Relaxed structures from a DFT study of an O vacancy near the interface of Al2O3 on GaN(0001)

They can include metastable forms and reference structures, such as a clean host or a free molecule. Learned potentials proposed many of the starting structures, and made any amorphous part.

A reaction's end (Al52Ga75H6N75O78, charge +2), relaxed in r2SCAN:
286
Lattice="11.4785 0 0 -0.4415 11.47 0 -0.3313 -0.3754 23.6772" pbc="T T T"
N 7.867 5.504 0.039
N 8.742 2.463 0.108
N 2.526 4.008 0.059
N 10.955 4.789 0.149
N 0.801 10.093 0.051
N 6.543 0.176 0.235
N 0.337 1.692 0.196
N 4.757 6.268 0.181
N 6.972 8.562 0.158
N 3.914 9.366 0.208
N 1.687 7.063 0.257
N 10.053 7.838 0.297
N 9.165 10.9 0.291
Ga 5.164 1.488 0.67
Ga 2.159 2.202 0.697
Ga 7.357 3.744 0.675
Ga 4.312 4.465 0.743
Ga 10.473 3.006 0.779
Ga 1.234 5.242 0.805
Ga 9.575 6.012 0.815
Ga 6.563 6.757 0.779
Ga 3.484 7.573 0.827
Ga 0.349 8.359 0.842
Ga 5.678 9.833 0.837
Ga 2.551 10.631 0.753
Ga 10.974 11.342 0.81
Ga 8.301 0.737 0.852
Ga 8.691 9.093 0.89
N 5.181 1.44 2.662
N 2.106 2.199 2.67
N 10.494 2.967 2.728
N 7.391 3.726 2.675
N 4.301 4.483 2.708
N 1.224 5.257 2.748
N 6.527 6.784 2.738
N 2.537 10.619 2.716
N 8.282 0.691 2.779
N 9.606 6.014 2.763
N 3.432 7.556 2.763
N 0.35 8.325 2.778
N 8.719 9.088 2.814
N 5.647 9.852 2.771
N 10.95 11.371 2.752
Ga 3.428 0.935 3.335
Ga 5.635 3.211 3.328
Ga 6.501 0.183 3.364
Ga 0.349 1.696 3.356
Ga 8.717 2.481 3.371
Ga 2.545 3.969 3.356
Ga 10.936 4.744 3.382
Ga 7.833 5.493 3.362
Ga 4.758 6.263 3.351
Ga 1.668 7.037 3.393
Ga 10.052 7.8 3.393
Ga 6.951 8.563 3.407
Ga 3.866 9.351 3.366
Ga 0.791 10.106 3.402
Ga 9.17 10.882 3.395
N 6.503 0.169 5.318
N 3.412 0.924 5.301
N 0.332 1.682 5.318
N 8.722 2.456 5.334
N 5.63 3.21 5.294
N 2.528 3.966 5.32
N 10.926 4.734 5.341
N 7.832 5.5 5.319
N 4.746 6.271 5.311
N 1.649 7.025 5.349
N 3.856 9.341 5.321
N 9.163 10.868 5.348
N 10.046 7.794 5.353
N 6.948 8.572 5.355
N 0.769 10.09 5.353
Ga 5.175 1.434 5.939
Ga 4.302 4.481 5.919
Ga 6.513 6.777 5.944
Ga 3.423 7.55 5.933
Ga 11.368 -0.096 5.968
Ga 8.267 0.668 5.959
Ga 2.09 2.183 5.962
Ga 10.49 2.949 5.97
Ga 7.388 3.722 5.952
Ga 1.209 5.237 5.97
Ga 9.593 6.003 5.956
Ga 0.33 8.303 5.976
Ga 8.722 9.08 5.965
Ga 5.618 9.86 5.952
Ga 2.538 10.615 5.952
N -0.112 -0.115 7.931
N 8.263 0.647 7.923
N 5.159 1.429 7.894
N 2.073 2.168 7.935
N 10.49 2.932 7.942
N 7.388 3.717 7.914
N 4.292 4.484 7.873
N 9.581 5.993 7.921
N 6.513 6.788 7.898
N 3.41 7.549 7.89
N 8.726 9.071 7.931
N 5.603 9.868 7.909
N 2.521 10.606 7.908
N 1.192 5.224 7.953
N 0.326 8.288 7.961
Ga 8.71 2.428 8.536
Ga 5.609 3.206 8.504
Ga 2.551 3.947 8.523
Ga 4.741 6.272 8.478
Ga 1.674 7.006 8.522
Ga 10.019 7.763 8.535
Ga 6.929 8.592 8.501
Ga 3.842 9.335 8.527
Ga 0.773 10.092 8.54
Ga 6.484 0.183 8.565
Ga 3.414 0.905 8.555
Ga 0.316 1.645 8.598
Ga 10.881 4.722 8.57
Ga 7.812 5.504 8.552
Ga 9.161 10.862 8.561
N 5.597 3.218 10.446
N 4.73 6.288 10.409
N 6.917 8.632 10.443
N 6.448 0.232 10.534
N 3.387 0.883 10.518
N 8.708 2.421 10.482
N 2.57 3.932 10.494
N 7.779 5.514 10.53
N 1.676 6.972 10.549
N 10.022 7.734 10.541
N 3.817 9.333 10.476
N 0.779 10.033 10.534
N 9.175 10.85 10.527
N 0.298 1.585 10.61
N 10.845 4.715 10.566
Ga 0.326 8.236 10.925
Ga 7.362 3.69 11.037
Ga 1.192 5.155 11.009
Ga 8.685 9.079 11.033
Ga 2.089 2.152 11.123
Ga 10.44 2.89 11.13
Ga 4.343 4.526 11.056
Ga 6.453 6.836 11.06
Ga 3.462 7.556 11.1
Ga 5.581 9.906 11.084
Ga 8.243 0.648 11.194
Ga 5.097 1.502 11.186
Ga 2.528 10.581 11.181
Ga 9.502 5.984 11.265
Ga -0.559 11.224 11.264
H 8.32 0.57 12.73
O 6.443 7.331 12.843
O 7.297 3.316 12.862
O 1.137 4.836 12.85
O 4.797 4.769 12.894
O 3.788 7.484 12.926
O 8.833 8.921 12.884
O 5.232 10.011 12.898
O 4.652 1.971 13.005
O 1.831 2.219 12.973
O 10.401 2.917 13.088
O 9.045 6.155 13.132
O -0.299 10.486 13.147
O 2.488 10.769 13.061
H 0.486 7.542 13.209
Al 0.578 3.344 13.728
Al 7.975 7.566 13.676
Al 5.62 3.323 13.751
Al 5.194 8.412 13.824
Al 8.721 2.91 13.889
Al 4.074 6.029 13.923
Al 0.945 6.155 13.976
Al 10.098 9.325 14.036
Al 4.081 10.959 13.996
Al 3.028 2.313 14.337
Al 1.133 11.148 14.277
O 8.649 1.362 14.788
O 2.494 6.086 14.807
O -0.253 5.266 14.916
Al 9.418 5.774 14.904
O 6.885 8.651 14.853
H 1.946 9.106 14.92
O 5.577 0.478 15.029
O 4.161 3.6 14.984
O 9.7 7.755 15.034
O 4.143 9.441 14.999
O 3.14 0.661 15.115
O 8.969 4.077 15.134
O 5.042 6.871 15.108
O 0.42 0.654 15.223
O 1.471 3.003 15.244
O 6.672 3.012 15.224
O 1.165 9.549 15.307
O 9.317 10.34 15.256
Al 10.134 0.584 15.439
O 7.557 6.038 15.537
Al 7.03 1.222 15.628
Al 7.834 9.686 15.972
Al 6.48 7.335 16.138
Al 7.478 4.292 16.239
Al 4.533 0.852 16.528
Al 2.531 6.479 16.53
Al 0.725 2.05 16.638
O 7.215 11.143 16.617
Al 4.36 3.946 16.722
Al -0.103 5.231 16.717
Al 4.13 9.204 16.718
O 10.384 1.651 16.794
O 0.795 6.757 16.841
O 9.743 5.933 16.904
O 2.745 8.161 16.923
Al 9.623 7.71 17.004
O 7.964 8.297 17.05
Al 1.039 8.822 17.02
O 6.158 1.513 17.233
O 3.811 2.358 17.27
O 5.943 4.589 17.325
O 3.218 5.164 17.438
O 5.392 8.111 17.381
O 10.778 8.999 17.382
O 0.257 3.701 17.466
O 4.027 10.787 17.499
O 8.539 3.911 17.724
Al 9.516 2.511 18.034
Al 7.123 0.431 18.135
O 1.55 1.384 18.101
O 1.584 9.788 18.491
O 8.519 1.224 18.748
Al 9.062 5.444 18.681
Al 3.323 2.321 18.981
O 9.715 7.301 18.965
Al 5.103 7.706 19.096
Al 10.294 9.346 19.112
Al 1.574 -0.041 19.182
Al 5.91 4.67 19.183
O 10.741 5.042 19.321
O 8.703 10.164 19.34
O 5.928 10.842 19.307
O -0.602 11.06 19.283
O 10.59 2.272 19.44
Al 0.347 3.54 19.357
O 2.175 3.67 19.411
Al 2.96 5.321 19.405
O 4.667 6.035 19.393
O 1.688 6.647 19.45
Al 4.123 10.669 19.423
O 3.782 8.834 19.468
O 3.41 0.6 19.602
O 4.833 3.293 19.639
Al 9.904 0.55 19.676
O 7.552 5.247 19.685
Al 1.983 8.442 19.712
Al -0.19 6.704 19.832
O 6.535 8.128 19.948
Al 7.146 9.723 19.888
O 0.129 8.517 20.083
O 1.598 -0.289 21.13
O 6.749 2.099 21.316
O 0.526 3.689 21.286
O 3.07 5.16 21.307
O 9.358 0.662 21.402
O 3.987 10.635 21.356
O 3.423 2.295 21.537
O 5.82 4.787 21.517
O 10.76 6.314 21.539
O 2.051 8.642 21.509
Al 5.256 2.95 21.553
O 8.974 3.875 21.569
Al 3.166 0.468 21.697
Al 7.613 5.15 21.658
O 8.031 6.936 21.728
O 4.851 7.652 21.745
O 10.043 9.279 21.742
O 7.271 9.783 21.652
Al 2.239 3.658 21.836
Al 0.488 9.604 21.79
Al 8.354 2.15 21.903
Al 6.65 8.092 21.902
Al 10.606 4.528 21.965
Al 4.5 5.908 22.007
Al 3.682 9.009 22.038
Al 9.633 7.543 22.153
Al 8.793 10.507 22.152
H 6.248 -0.234 22.891
H -0.023 1.29 22.852
H 1.361 6.717 22.915
N 5.268 2.869 23.639
N 3.093 0.517 23.657

A reaction's end (Al52Ga75H6N75O78, charge +2), relaxed in r2SCAN:
286
Lattice="11.4785 0 0 -0.4415 11.47 0 -0.3313 -0.3754 23.6772" pbc="T T T"
N 2.537 3.998 0.039
N 0.8 10.091 0.042
N 8.757 2.467 0.128
N 7.881 5.505 0.061
N 6.55 0.177 0.236
N 0.344 1.69 0.195
N 10.965 4.787 0.174
N 4.76 6.274 0.197
N 6.971 8.562 0.159
N 3.916 9.37 0.207
N 1.697 7.061 0.254
N 10.055 7.84 0.295
N 9.166 10.903 0.275
Ga 5.171 1.482 0.675
Ga 2.166 2.198 0.696
Ga 7.371 3.745 0.695
Ga 4.316 4.469 0.747
Ga 10.49 3.002 0.798
Ga 1.254 5.24 0.805
Ga 9.587 6.018 0.832
Ga 6.569 6.759 0.789
Ga 3.489 7.578 0.836
Ga 0.354 8.356 0.836
Ga 5.681 9.834 0.838
Ga 2.551 10.631 0.751
Ga 10.975 11.339 0.803
Ga 8.309 0.736 0.857
Ga 8.695 9.096 0.887
N 5.197 1.438 2.662
N 2.124 2.197 2.668
N 10.515 2.964 2.739
N 7.407 3.726 2.684
N 4.317 4.482 2.709
N 1.247 5.255 2.745
N 6.543 6.783 2.744
N 2.551 10.616 2.713
N 10.966 11.368 2.744
N 8.299 0.688 2.782
N 9.625 6.013 2.771
N 3.448 7.556 2.767
N 0.368 8.321 2.771
N 8.736 9.087 2.81
N 5.661 9.849 2.77
Ga 3.444 0.931 3.336
Ga 5.649 3.21 3.331
Ga 6.518 0.178 3.365
Ga 0.369 1.689 3.361
Ga 8.736 2.478 3.374
Ga 2.563 3.967 3.36
Ga 10.959 4.745 3.386
Ga 7.852 5.495 3.37
Ga 4.774 6.264 3.359
Ga 1.685 7.035 3.397
Ga 10.073 7.801 3.395
Ga 6.969 8.563 3.409
Ga 3.883 9.348 3.373
Ga 0.807 10.101 3.401
Ga 9.191 10.879 3.396
N 6.528 0.161 5.316
N 3.438 0.918 5.299
N 0.361 1.677 5.324
N 8.748 2.455 5.331
N 5.653 3.211 5.295
N 2.554 3.965 5.32
N 10.956 4.733 5.34
N 7.861 5.502 5.321
N 4.772 6.271 5.318
N 1.677 7.018 5.347
N 10.079 7.791 5.347
N 3.883 9.331 5.326
N 9.197 10.864 5.345
N 6.979 8.569 5.353
N 0.796 10.081 5.351
Ga 8.297 0.663 5.944
Ga 5.202 1.431 5.931
Ga 7.415 3.724 5.946
Ga 4.325 4.484 5.925
Ga 2.122 2.184 5.961
Ga 10.517 2.952 5.966
Ga 1.236 5.236 5.982
Ga 9.625 6.005 5.961
Ga 6.542 6.777 5.952
Ga 3.443 7.543 5.953
Ga 0.362 8.291 5.989
Ga 8.758 9.071 5.961
Ga 5.647 9.848 5.956
Ga 2.564 10.605 5.95
Ga -0.517 11.365 5.976
N -0.064 -0.123 7.948
N 8.299 0.64 7.901
N 5.196 1.427 7.884
N 2.119 2.172 7.935
N 10.519 2.939 7.937
N 7.421 3.721 7.902
N 4.319 4.49 7.878
N 9.624 5.994 7.917
N 6.555 6.788 7.905
N 3.433 7.535 7.913
N 8.777 9.062 7.915
N 5.646 9.848 7.914
N 2.562 10.59 7.901
N 1.225 5.213 7.956
N 0.372 8.265 7.958
Ga 6.523 0.172 8.534
Ga 3.45 0.887 8.532
Ga 8.736 2.422 8.511
Ga 5.642 3.214 8.481
Ga 2.58 3.956 8.543
Ga 7.863 5.506 8.549
Ga 4.784 6.275 8.492
Ga 6.999 8.586 8.512
Ga 3.878 9.319 8.532
Ga 9.188 10.848 8.537
Ga 0.355 1.662 8.563
Ga 10.92 4.731 8.586
Ga 1.696 6.982 8.588
Ga 10.071 7.761 8.569
Ga 0.824 10.049 8.554
N 5.633 3.23 10.422
N 4.801 6.293 10.427
N 6.493 0.212 10.497
N 3.444 0.86 10.496
N 8.718 2.408 10.45
N 2.614 3.926 10.524
N 7.841 5.508 10.525
N 10.072 7.728 10.528
N 7.025 8.636 10.456
N 3.869 9.316 10.488
N 0.841 9.999 10.532
N 9.209 10.856 10.504
N 0.348 1.641 10.589
N 10.874 4.718 10.578
N 1.719 6.899 10.596
Ga 7.399 3.698 11.003
Ga 5.656 9.876 11.031
Ga 5.165 1.494 11.094
Ga 2.16 2.14 11.088
Ga 10.432 2.913 11.102
Ga 4.384 4.534 11.055
Ga 6.539 6.839 11.058
Ga 3.492 7.533 11.112
Ga 8.804 9.082 11.117
Ga -0.502 11.276 11.054
Ga 8.278 0.642 11.177
Ga 1.204 5.09 11.157
Ga 0.37 8.159 11.153
Ga 2.586 10.57 11.189
Ga 9.555 6.001 11.287
H 0.345 9.762 12.648
H 8.282 0.539 12.711
O 7.29 3.378 12.836
O 6.637 7.318 12.837
H 0.39 8.135 12.768
O 4.754 2.024 12.907
O 1.028 4.318 12.873
O 4.753 4.779 12.93
O 3.89 7.509 12.928
O 5.42 9.939 12.863
O 2.006 1.867 12.962
O 10.274 2.7 13.022
O 9.114 8.976 12.98
O -0.138 10.536 13.007
O 2.627 10.756 13.14
O 9.161 6.172 13.176
Al 0.472 2.472 13.668
Al 5.651 3.397 13.726
Al 8.173 7.641 13.691
Al 5.38 8.32 13.802
Al 8.659 2.918 13.889
Al 4.061 6.072 13.929
Al 4.256 10.733 13.935
Al 3.377 2.017 14.116
Al 10.372 9.29 14.338
Al 1.174 11.158 14.345
Al 1.201 4.817 14.495
O 0.186 0.901 14.605
O 8.507 1.369 14.792
O 6.994 8.607 14.835
O 2.544 5.867 14.87
O 5.314 0.586 14.962
O 4.126 3.407 14.999
Al 9.479 5.776 14.958
O 4.426 9.387 15.016
O 8.982 4.076 15.129
O 5.119 6.83 15.066
O 6.655 3.042 15.198
O 1.218 3.151 15.18
O -0.24 5.415 15.187
O 9.65 7.75 15.16
O 0.558 9.658 15.247
O 2.866 0.727 15.299
Al 10.049 0.67 15.323
O 9.332 10.41 15.299
Al 6.862 1.224 15.579
O 7.572 6.011 15.649
Al 7.843 9.705 15.953
Al 6.495 7.332 16.149
Al 7.469 4.294 16.25
Al 2.458 6.553 16.531
O 7.017 11.106 16.496
Al 4.33 0.875 16.584
O 10.438 1.733 16.665
Al 0.722 2.255 16.715
Al 4.278 3.93 16.724
O 2.638 8.278 16.655
Al 4.113 9.186 16.693
Al 0.9 8.891 16.899
Al -0.168 5.372 16.975
O 9.653 5.965 17.049
O 0.775 6.855 17.062
Al 9.51 7.732 17.116
O 7.876 8.365 17.116
O 6.034 1.498 17.193
O 5.885 4.539 17.325
O 3.716 2.401 17.416
O 3.163 5.214 17.448
O 5.313 8.03 17.372
O 10.662 9.006 17.468
O 3.964 10.77 17.476
O 0.351 3.799 17.553
O 8.51 3.883 17.74
Al 7.041 0.4 18.047
O 1.406 1.274 17.973
Al 9.485 2.471 17.957
O 1.526 9.77 18.442
O 8.509 1.143 18.591
Al 9.016 5.434 18.739
Al 1.523 -0.053 19.122
O 9.649 7.323 19.093
Al 5.074 7.682 19.097
Al 3.468 2.367 19.192
Al 5.91 4.67 19.157
Al 10.241 9.338 19.192
O 10.741 5.071 19.304
O 5.878 10.843 19.267
O -0.642 11.049 19.349
O 10.536 2.277 19.383
Al 0.325 3.537 19.411
Al 2.929 5.338 19.421
O 4.656 6.006 19.413
O 3.735 8.811 19.405
O 8.654 10.182 19.378
Al 4.071 10.647 19.387
O 2.189 3.64 19.491
O 1.672 6.64 19.525
O 3.365 0.59 19.561
Al 9.849 0.535 19.651
O 4.939 3.281 19.717
O 7.519 5.237 19.712
Al 1.939 8.45 19.686
Al -0.208 6.725 19.869
O 6.498 8.136 19.946
Al 7.089 9.739 19.889
O 0.119 8.525 20.116
O 1.59 -0.289 21.125
O 0.493 3.674 21.298
O 3.069 5.158 21.326
O 3.972 10.621 21.32
O 9.333 0.677 21.384
O 6.771 2.085 21.355
O 3.432 2.278 21.471
O 2.048 8.652 21.496
Al 5.308 2.966 21.618
O 8.974 3.888 21.582
O 5.822 4.796 21.591
O 10.747 6.304 21.562
Al 3.152 0.445 21.687
Al 7.602 5.156 21.699
O 8.009 6.939 21.735
O 4.832 7.653 21.741
O 10.01 9.28 21.726
O 7.226 9.798 21.654
Al 2.235 3.651 21.812
Al 0.484 9.608 21.781
Al 8.373 2.159 21.929
Al 6.631 8.097 21.902
Al 10.596 4.534 22.006
Al 4.492 5.911 22.026
Al 3.668 9.008 22.039
Al 8.764 10.514 22.132
Al 9.614 7.545 22.151
H 6.261 -0.234 22.893
H -0.017 1.291 22.851
H 1.377 6.717 22.911
N 3.101 0.517 23.645
N 5.274 2.867 23.652

A reaction's end (Al52Ga75H6N75O78, charge +2), relaxed in r2SCAN:
286
Lattice="11.4785 0 0 -0.4415 11.47 0 -0.3313 -0.3754 23.6772" pbc="T T T"
N 7.872 5.498 0.041
N 0.805 10.084 0.036
N 8.751 2.457 0.111
N 2.536 4.01 0.06
N 10.961 4.786 0.146
N 6.548 0.172 0.226
N 0.345 1.688 0.19
N 4.756 6.268 0.168
N 6.971 8.555 0.151
N 3.908 9.36 0.195
N 1.69 7.061 0.256
N 10.054 7.832 0.297
N 9.169 10.888 0.292
Ga 5.17 1.484 0.669
Ga 2.167 2.201 0.692
Ga 7.367 3.739 0.679
Ga 4.32 4.469 0.745
Ga 2.553 10.63 0.746
Ga 8.307 0.732 0.849
Ga 10.482 3.004 0.778
Ga 1.239 5.242 0.805
Ga 9.581 6.007 0.817
Ga 6.563 6.751 0.774
Ga 3.487 7.569 0.826
Ga 0.351 8.356 0.84
Ga 5.676 9.829 0.823
Ga 10.98 11.338 0.801
Ga 8.691 9.083 0.891
N 5.192 1.447 2.657
N 2.118 2.209 2.663
N 10.506 2.975 2.725
N 7.402 3.733 2.676
N 4.313 4.492 2.708
N 1.236 5.266 2.748
N 6.535 6.788 2.733
N 2.546 10.626 2.71
N 10.962 11.377 2.743
N 8.292 0.697 2.774
N 9.617 6.019 2.764
N 3.442 7.562 2.762
N 0.36 8.331 2.776
N 8.729 9.09 2.813
N 5.655 9.857 2.758
Ga 3.438 0.944 3.329
Ga 5.645 3.219 3.327
Ga 6.512 0.188 3.358
Ga 0.362 1.705 3.35
Ga 8.73 2.488 3.368
Ga 2.557 3.979 3.355
Ga 10.948 4.751 3.382
Ga 7.843 5.501 3.362
Ga 4.77 6.272 3.356
Ga 1.679 7.045 3.396
Ga 10.064 7.805 3.395
Ga 6.958 8.569 3.401
Ga 3.878 9.359 3.362
Ga 0.802 10.113 3.399
Ga 9.181 10.889 3.386
N 6.518 0.184 5.31
N 3.427 0.945 5.292
N 0.351 1.704 5.311
N 8.74 2.474 5.329
N 5.644 3.229 5.293
N 2.545 3.987 5.318
N 10.946 4.752 5.34
N 7.849 5.519 5.318
N 4.765 6.288 5.316
N 6.965 8.587 5.347
N 3.874 9.355 5.317
N 9.179 10.885 5.335
N 1.668 7.043 5.356
N 10.065 7.808 5.357
N 0.786 10.106 5.352
Ga 8.285 0.686 5.949
Ga 5.19 1.451 5.933
Ga 7.404 3.74 5.947
Ga 4.317 4.5 5.927
Ga 3.444 7.568 5.938
Ga 2.559 10.636 5.94
Ga 11.382 -0.072 5.955
Ga 2.108 2.207 5.963
Ga 10.508 2.969 5.97
Ga 1.227 5.253 5.975
Ga 9.611 6.015 5.957
Ga 6.534 6.797 5.951
Ga 0.349 8.32 5.982
Ga 8.738 9.099 5.954
Ga 5.639 9.874 5.951
N -0.095 -0.075 7.911
N 8.286 0.673 7.909
N 5.178 1.453 7.884
N 2.096 2.208 7.935
N 10.512 2.967 7.94
N 7.406 3.743 7.904
N 4.309 4.514 7.882
N 9.605 6.007 7.922
N 6.546 6.817 7.906
N 3.44 7.574 7.901
N 8.749 9.101 7.914
N 5.633 9.888 7.906
N 2.553 10.639 7.891
N 1.216 5.251 7.96
N 0.35 8.314 7.985
Ga 8.729 2.455 8.524
Ga 5.629 3.229 8.496
Ga 4.778 6.298 8.492
Ga 1.71 7.022 8.525
Ga 10.017 7.783 8.517
Ga 6.967 8.624 8.516
Ga 3.869 9.369 8.524
Ga 0.801 10.15 8.507
Ga 6.508 0.21 8.551
Ga 3.432 0.94 8.552
Ga 0.339 1.682 8.595
Ga 2.57 3.982 8.554
Ga 10.914 4.75 8.592
Ga 7.836 5.522 8.559
Ga 9.184 10.89 8.555
N 5.617 3.24 10.43
N 4.785 6.323 10.426
N 6.475 0.263 10.511
N 3.396 0.926 10.509
N 8.726 2.453 10.463
N 2.59 3.991 10.536
N 7.814 5.529 10.537
N 10.037 7.755 10.524
N 6.984 8.679 10.461
N 3.853 9.38 10.47
N 0.807 10.106 10.49
N 9.208 10.891 10.51
N 0.326 1.637 10.59
N 10.894 4.747 10.594
N 1.707 7.023 10.593
Ga 0.341 8.311 10.735
Ga 7.375 3.707 11.041
Ga 2.106 2.198 11.146
Ga 10.454 2.914 11.117
Ga 4.385 4.552 11.062
Ga 1.224 5.214 11.111
Ga 6.52 6.879 11.08
Ga 3.515 7.605 11.099
Ga 8.759 9.134 11.091
Ga 5.624 9.942 11.074
Ga 8.268 0.679 11.172
Ga 5.119 1.52 11.169
Ga 2.552 10.623 11.172
Ga -0.092 -0.177 11.262
Ga 9.538 5.999 11.273
H 8.344 0.591 12.706
O 6.623 7.414 12.849
O 7.279 3.268 12.85
O 4.889 4.749 12.899
O 3.946 7.537 12.895
O 9.119 8.979 12.936
O 5.317 10.057 12.893
O 4.662 1.93 12.969
O 1.795 2.296 12.991
O 1.135 4.948 12.963
O 10.355 2.883 13.06
O 9.097 6.161 13.143
O -0.276 10.673 13.073
O 2.523 10.781 13.054
H 0.923 7.464 13.38
Al 8.175 7.683 13.685
Al 5.607 3.255 13.758
Al 0.48 3.379 13.765
Al 5.337 8.465 13.827
Al 8.686 2.858 13.87
Al 4.27 6.087 13.854
H 1.034 7.913 14
Al 4.111 10.94 13.972
Al 10.379 9.43 14.198
Al 1.124 11.148 14.253
Al 2.953 2.316 14.38
Al 1.108 5.849 14.478
O 8.614 1.32 14.779
O 2.803 5.972 14.803
O -0.363 4.909 14.851
Al 9.37 5.693 14.9
O 7.01 8.687 14.858
O 5.524 0.502 15.036
O 4.17 3.493 14.998
O 4.253 9.45 14.996
O 3.065 0.653 15.149
O 8.885 4.015 15.133
O 5.194 6.925 15.058
O 9.728 7.687 15.066
O 0.658 9.569 15.144
O 0.403 0.749 15.179
O 6.646 2.976 15.239
O 1.453 3.064 15.285
O 9.38 10.353 15.339
Al 10.123 0.61 15.419
Al 6.998 1.199 15.641
O 7.602 5.997 15.688
Al 7.894 9.71 16.015
Al 6.554 7.363 16.148
Al 7.45 4.242 16.278
O 0.915 6.362 16.291
Al 4.488 0.847 16.531
Al 2.659 6.484 16.495
Al 0.705 1.993 16.638
O 7.185 11.135 16.627
Al 4.354 3.902 16.722
Al -0.142 4.999 16.654
Al 4.095 9.184 16.691
O 10.347 1.606 16.817
O 2.593 8.216 16.805
O 9.836 5.869 16.93
Al 1.01 9.152 16.854
Al 9.629 7.636 16.985
O 7.992 8.304 17.085
O 6.12 1.495 17.251
O 3.778 2.342 17.314
O 5.928 4.526 17.353
O 5.341 8.06 17.36
O 10.839 8.846 17.425
O 0.213 3.583 17.537
O 3.261 5.168 17.46
O 3.988 10.767 17.484
O 8.55 3.877 17.746
Al 7.096 0.421 18.145
O 1.505 1.328 18.087
Al 9.516 2.471 18.072
O 1.571 9.856 18.444
Al 9.069 5.396 18.707
O 8.494 1.196 18.776
Al 3.373 2.328 19.043
O 9.689 7.236 18.987
Al 5.087 7.685 19.09
Al 10.274 9.291 19.114
Al 1.541 -0.03 19.205
Al 5.906 4.654 19.196
O 1.642 6.636 19.312
O 8.685 10.124 19.322
O 5.899 10.812 19.297
O -0.625 11.007 19.288
Al 0.34 3.476 19.404
O 2.174 3.649 19.419
O 10.733 4.982 19.382
Al 2.94 5.314 19.382
O 4.659 6.019 19.419
O 3.741 8.807 19.395
Al 4.091 10.648 19.397
O 10.575 2.211 19.489
O 3.403 0.6 19.617
Al 1.941 8.441 19.629
Al 9.88 0.497 19.685
O 4.855 3.274 19.673
O 7.547 5.217 19.7
Al -0.209 6.671 19.83
O 6.52 8.108 19.936
Al 7.126 9.704 19.88
O 0.123 8.493 20.066
O 1.587 -0.298 21.128
O 6.752 2.08 21.335
O 0.529 3.646 21.309
O 3.033 5.181 21.292
O 3.969 10.602 21.331
O 9.345 0.627 21.411
O 3.424 2.293 21.534
O 5.812 4.779 21.533
O 10.775 6.307 21.55
O 2.044 8.615 21.452
Al 5.269 2.941 21.58
O 8.974 3.86 21.576
O 7.264 9.764 21.643
Al 3.168 0.456 21.684
Al 7.61 5.135 21.666
O 8.028 6.922 21.725
O 4.84 7.649 21.729
O 10.038 9.257 21.729
Al 2.243 3.656 21.843
Al 0.487 9.581 21.773
Al 8.363 2.132 21.906
Al 6.643 8.076 21.897
Al 10.608 4.515 21.96
Al 4.484 5.905 21.988
Al 3.659 8.989 22.025
Al 9.631 7.525 22.154
Al 8.785 10.479 22.156
H -0.016 1.291 22.846
H 6.255 -0.233 22.883
H 1.363 6.714 22.913
N 3.099 0.513 23.647
N 5.274 2.866 23.645
